First-principles data

Formula  Space group  Case  lab value  Functional  Remark  Magnetic moment per atom [μB per atom]
Co1 Hf1 Mn1  No. 74  -  -  DFT-r2SCAN  not the ground state  0.90
Co1 Pd1  No. 12  -  Co1 Pd1 (Fm-3m): saturation moment per atom 1.16 μB (extrapolated to 0 K and infinite field, magnetic induction)  DFT-PBEsol  -  1.11
Mn1 Ni1 P2 S6  -  freestanding sheet, -2% uniaxial strain along the shortest lattice vector  -  DFT-PBE  -  0.70
Hf1 O8 Ti2 W1  No. 21  -  -  revPBE  -  0.15
Al1 Co1 O3  No. 221  -  -  DFT (LDA)  -  0.21
As1 Fe1  No. 194  P63/mmc starting geometry  -  MS2  -  0.32
TiVO4  Pc  +1.5% uniaxial strain along [001]  -  DFT-r2SCAN  -  0.17
Ba1 Mn1 O3  No. 186  collinear AFM, moments changing sign from one (0001) plane to the next  -  DFT-PBEsol  -  0.00